monoclinic Ga2O3(100)/cubic CdS(100) junction / r²SCAN+rVV10 / W_sep: 0.545 J m⁻² / closest atomic contact across the interface: 2.35 Å / interface dipole: 0.0990 eV
rhombohedral RbHoS2(0001)/rhombohedral Al2O3(0001) junction / r²SCAN+rVV10 / W_sep: 0.483 J m⁻² / closest atomic contact across the interface: 2.51 Å / interface dipole: -2.68 eV
Pm-3m TbHg(110) on C2/c BeP2(110) / r²SCAN+rVV10 with HSE06 band edges (remark: this method failed a lab check: a barrier's change between two metals on one substrate; 4f levels left out) / Schottky barrier height for electrons: 0.652 eV / Schottky barrier height for holes: 0.897 eV
brownmillerite Ba2In2O5(100) on top of cubic Si(100) / r²SCAN+rVV10 with HSE06 band edges / valence band offset of the film with respect to the substrate: -1.66 eV / conduction band offset of the film with respect to the substrate: -0.595 eV
Pm-3m YZn(100) on Fm-3m BaO(100) / r²SCAN+rVV10 (remark: this method failed a lab check: work of separation) / W_sep: 1.06 J m⁻²
Pnma Cr3C2(001) on F-43m CdS(110) / r²SCAN+rVV10 with HSE06 band edges (remark: this method failed a lab check: a barrier's change between two metals on one substrate) / Schottky barrier height for electrons: -0.0576 eV / Schottky barrier height for holes: 2.17 eV
tetragonal zirconia-structured HfO2(101) covered by TiN(001) / r²SCAN+rVV10 with HSE06 band edges / Schottky barrier height for electrons: 1.60 eV; vs experimental value: TiN on HfO2: Schottky barrier for electrons 2.55 eV (film, thick HfO2 on thin SiO2, zero-field extrapolation, internal photoemission)
F-43m AlP(110) on P63mc MgTe(11-20) / r²SCAN+rVV10 / W_sep: 0.468 J m⁻² / closest atomic contact across the interface: 2.52 Å / interface dipole: 0.129 eV
rhombohedral AlF3(11-20)/β-TeO3(11-20) junction, coincidence cell 2 / r²SCAN+rVV10 / W_sep: 2.23 J m⁻² / closest atomic contact across the interface: 1.82 Å / interface dipole: 1.07 eV
trigonal BaMg2As2(0001)/cubic BaF2(111) junction, coincidence cell 2 / r²SCAN+rVV10 / W_sep: 0.666 J m⁻² / closest atomic contact across the interface: 1.89 Å / interface dipole: 0.872 eV
tetragonal zirconia-structured HfO2(101) covered by Pt(111) / r²SCAN+rVV10 / interface distance d_int: 2.05 Å
tetragonal SiS2 in I-42d / r2SCAN meta-GGA / net magnetization: 0.00 μB per atom
ScGa in Cmcm / r2SCAN meta-GGA / r2SCAN work of adhesion to Mg(0001): 1.12 J m⁻²
junction between Ge and Si0.09375Ge0.875Sn0.03125 grown on Ge(001) / HSE06+SOC / conduction band offset of the second layer with respect to the first layer: -0.00920 eV / valence band offset of the first layer with respect to the second layer: 0.0253 eV / calculated E_g(first layer): 0.716 eV / calculated E_g(second layer): 0.732 eV
cubic CoSi(111)/tetragonal TiH2(101) junction / r²SCAN+rVV10 / W_sep: 3.21 J m⁻² / closest atomic contact across the interface: 1.62 Å / contact potential difference (CPD): 0.764 eV
cubic InSb(100)/rhombohedral BaSnF6(11-20) junction / r²SCAN+rVV10 / W_sep: 0.268 J m⁻² / closest atomic contact across the interface: 2.50 Å / interface dipole: 0.266 eV